Calculated properties

With DFT-r2SCAN, we obtain for W substituting for Al at the Σ9 (221)[1-10] symmetric tilt grain boundary in CsCl-type RuAl (substituting for Al 1.7 Å from the boundary plane, one solute atom per 0.80 nm²) (remark: not checked against measurements) a segregation energy from a substitutional site in bulk RuAl (negative if bound) of 0.39 eV.